bixbyite In₂O₃, N–Ge complex (NO–GeIn), charge +3, spin 1/2, on the In site with 6 O at a mean 2.19 Å, about C1 symmetry, nucleus: In with 5 O at 2.12 to 2.15 Å, 2.88 Å from the atom with the most spin; HSE06 (remark: the isotropic part lacks core polarization); principal ¹¹⁵In hyperfine value (smallest in size) -15.3 MHz; principal ¹¹⁵In hyperfine value (middle in size) -18.9 MHz; principal ¹¹⁵In hyperfine value (largest in size) -19.4 MHz
InGaZnO4 (space group P2/m), Zn on In's site, Ga and Zn ordered in rows, charge 0, spin 1/2, on the In site with 6 O at a mean 2.19 Å, about C2h symmetry, nucleus: In with 6 O at 2.16 to 2.23 Å, 2.18 Å from the atom with the most spin, mean of 2 alike; HSE06 (remark: the isotropic part lacks core polarization); principal ¹¹⁵In hyperfine value (smallest in size) -63.5 MHz; principal ¹¹⁵In hyperfine value (middle in size) -65.4 MHz; principal ¹¹⁵In hyperfine value (largest in size) -66.0 MHz